At the PBE+D3(BJ) level, a substitutional S impurity at the Br site (S$_{Br}$) (next to 2 Hg) in Br$_{4}$CdHg [No. 115] (under +0.75% of biaxial strain in the (001) plane, 1 in 16) shows a substitutional energy of 1.89 eV. According to revTPSS, a substitutional Br impurity at the S site (Br$_{S}$) (next to 6 Mg) in Cd$_{4}$Mg$_{2}$S$_{3}$Se$_{3}$ [No. 164] (1 in 9) (remark: doubtful: it includes the strain energy of another functional's geometry) has a substitutional energy of 0.11 eV. At the PBE level, a substitutional Cl impurity at the S site (Cl$_{S}$) in cadmium(II) sulfide [No. 119] (under -0.5% of biaxial strain in the (001) plane, 1 in 16) shows a substitutional energy of 0.30 eV. According to MACE-MPA-0+D3(BJ) (machine-learned potential), Se substituting for N (site 2 of 4) in Ga5AlN4As2 [P3m1] (1 in 12) has a substitutional energy of 0.45 eV. According to PBE, a substitutional Bi impurity at the Mn site (Bi$_{Mn}$) in MnO$_{3}$Zr [No. 161] (1 in 8) has a substitutional energy of 3.37 eV. According to revPBE, substitutional P (P$_{Si}$) in diamond cubic elemental silicon (1 in 32) has a substitutional energy of 0.31 eV. At the MACE-MPA-0 (machine-learned potential) level, a substitutional P impurity at the O site (P$_{O}$) in cubic strontium titanium oxide (1 in 24) shows a substitutional energy of 7.56 eV. At the PW91 level, Cd substituting for In in InCu3O2 [R-3m] (1 in 4) (remark: doubtful: it includes the strain energy of another functional's geometry) shows a substitutional energy of 0.37 eV. At the LDA level, a substitutional Sn impurity at the Sb site (Sn$_{Sb}$) in Al$_{2}$AsSb [No. 160] (1 in 7) (remark: doubtful: it includes the strain energy of another functional's geometry) shows a substitutional energy of 1.16 eV. At the r2SCAN level, a substitutional Al impurity at the Si site (Al$_{Si}$) in C$_{2}$SiZr [No. 160] (1 in 7) shows a substitutional energy of 0.68 eV. According to SevenNet-l3i5 (machine-learned potential), a substitutional Au impurity at the Ir site (Au$_{Ir}$) in Al$_{2}$CuIr [No. 186] (1 in 8) has a substitutional energy of 0.96 eV. According to PBEsol, a substitutional Pt impurity at the Au site (Pt$_{Au}$) in A15 AuNb$_{3}$ (1 in 8) has a substitutional energy of -1.18 eV. According to PET-OMat-S (machine-learned potential), P substituting for Se (site 3 of 5) in Pt3TeSe5 [P3m1] (1 in 20) (remark: doubtful: it includes the strain energy of another functional's geometry) has a substitutional energy of 0.54 eV. According to PET-MAD-S 1.6+D3(BJ) (machine-learned potential), a substitutional Bi impurity at the Te site (Bi$_{Te}$) (site 3 of 4) in MoTe$_{8}$W$_{3}$ [No. 25] (1 in 16) has a substitutional energy of 0.94 eV. According to PET-OMat-S (machine-learned potential), a substitutional Ga impurity at the Al site (Ga$_{Al}$) in AlBaGe [No. 187] (under +2.25% of biaxial strain in the (0001) plane (on the ordered crystal's own axes), 1 in 8) has a substitutional energy of -0.18 eV. At the MACE-MPA-0 (machine-learned potential) level, a substitutional Te impurity at the Se site (Te$_{Se}$) in Au$_{2}$CNa$_{4}$Se [No. 38] (1 in 4) shows a substitutional energy of 0.61 eV. At the PBE level, a substitutional vanadium impurity at the Nb site in C$_{2}$NbTa [No. 187] (1 in 8) shows a substitutional energy of 0.35 eV. According to AM05, a substitutional Sb impurity at the Ge site (Sb$_{Ge}$) (site 3 of 5) in Ge$_{5}$N$_{8}$Si [No. 6] (1 in 10) (remark: doubtful: it includes the strain energy of another functional's geometry) has a substitutional energy of 3.73 eV. According to PBE, a substitutional Bi impurity at the Cu site (Bi$_{Cu}$) in copper cobalt sulfide [No. 141] (1 in 4) (remark: doubtful: it includes the strain energy of another functional's geometry) has a substitutional energy of 1.63 eV. At the PET-OMat-S (machine-learned potential) level, a Ga dopant on a Si site (next to 4 Ge, 3 Nb, 1 Si and 2 W) in NbWGeSi₃ [Pm] (site fraction 1/12) shows a substitutional energy of 0.75 eV. At the LDA level, Cs substituting for K in perovskite KMgF3 [Pm-3m] (1 in 7) (remark: doubtful: it includes the strain energy of another functional's geometry) shows a substitutional energy of 0.58 eV. According to LDA, a substitutional P impurity at the Si site (P$_{Si}$) (next to 1 Ge and 3 Si) in GeSi$_{3}$ [No. 10] (1 in 24) (remark: doubtful: it includes the strain energy of another functional's geometry) has a substitutional energy of 0.17 eV. According to LDA, a substitutional Cd impurity at the Al site (Cd$_{Al}$) in AlAs$_{2}$Ga$_{2}$Sb [No. 156] (1 in 4) has a substitutional energy of 0.91 eV. According to PBEsol, a substitutional Mn impurity at the Co site (Mn$_{Co}$) in Al$_{2}$CoPt [No. 123] (1 in 8) has a substitutional energy of 0.59 eV. At the vdW-DF-C09 level, a substitutional Bi impurity at the Pb site (Bi$_{Pb}$) (site 2 of 2) in I$_{6}$Pb$_{2}$Sn [No. 156] (1 in 8) (remark: doubtful: it includes the strain energy of another functional's geometry) shows a substitutional energy of 1.93 eV. According to r2SCAN, a substitutional Sb impurity at the Te site (Sb$_{Te}$) (4-fold site) in a sheet of lanthanum tritelluride (1 in 24) (remark: doubtful: a label or description may not fit the structure that was computed) has a substitutional energy of 0.14 eV. At the PBEsol level, a substitutional Zr impurity at the Ti site (Zr$_{Ti}$) in titanium monoaluminide [No. 187] (1 in 18) shows a substitutional energy of 0.08 eV. At the PET-OMat-S (machine-learned potential) level, Sb substituting for Si in Sc4Ir7Si6 [Im-3m] (1 in 12) shows a substitutional energy of 1.11 eV. According to MACE-MPA-0 (machine-learned potential), a substitutional Ga impurity at the Tl site (Ga$_{Tl}$) in antiperovskite CTlY$_{3}$ (1 in 8) has a substitutional energy of -0.01 eV. At the LDA level, N substituting for O (next to 4 Ge) in SnGeO2 [P4/nmm] (1 in 16) (remark: doubtful: it includes the strain energy of another functional's geometry) shows a substitutional energy of 3.29 eV. According to PET-OMat-S (machine-learned potential), a substitutional Ge impurity at the Ga site (Ge$_{Ga}$) in AlGaNP [No. 156] (1 in 9) has a substitutional energy of 1.14 eV. According to PBE, a substitutional Ga impurity at the Ge site (Ga$_{Ge}$) (site 3 of 3) in Ge$_{3}$N$_{8}$Si$_{3}$ [No. 6] (1 in 6) has a substitutional energy of 0.70 eV.